DFT results

Task: estimate the G0W0 from r2SCAN, with spin-orbit coupling where it matters, averaged at 300 K, over all directions result for Sc14LiNa6As7S14 (R3).
Answer: mean effective mass of conduction electrons from one-shot GW 0.52 m0

Q: What does G0W0 from r2SCAN, with spin-orbit coupling where it matters, averaged at 300 K, over all directions give for K8Bi3Ta5O24 (Pm-3m) (start: r²SCAN, carriers: electrons)?
A: The mean effective mass of conduction electrons from one-shot GW is 0.28 m0.

Q: What does G0W0 from r2SCAN, with spin-orbit coupling where it matters, averaged at 300 K, over all directions give for the thallium scandium sulfide TlScS2 (R-3m)?
A: The mean effective mass of conduction electrons from one-shot GW is 0.71 m0.

Task: estimate the G0W0 from r2SCAN, with spin-orbit coupling where it matters, averaged at 300 K, over all directions result for Ga2In2ZnAs4Te (P1) (start: r²SCAN, carriers: electrons).
Answer: mean effective mass of conduction electrons from one-shot GW 0.06 m0

Q: What does G0W0 from r2SCAN, with spin-orbit coupling where it matters, averaged at 300 K, over all directions give for KBC5 (Pmm2) (start: r²SCAN, carriers: electrons)?
A: The mean effective mass of conduction electrons from one-shot GW is 0.11 m0.

Task: estimate the G0W0 from r2SCAN, with spin-orbit coupling where it matters, averaged at 300 K, over all directions result for Bi2TiO5 (Cmc21) (start: r²SCAN, carriers: electrons).
Answer: mean effective mass of conduction electrons from one-shot GW 0.40 m0

Q: What does G0W0 from r2SCAN, with spin-orbit coupling where it matters, averaged at 300 K, over all directions give for the palladium hafnium sulfide Pd2HfS6 (P3m1)?
A: The mean effective mass of conduction electrons from one-shot GW is 0.61 m0.

Task: estimate the G0W0 from r2SCAN, with spin-orbit coupling where it matters, averaged at 300 K, over all directions result for SrTa2O6 (P4/mmm).
Answer: mean effective mass of conduction electrons from one-shot GW 0.44 m0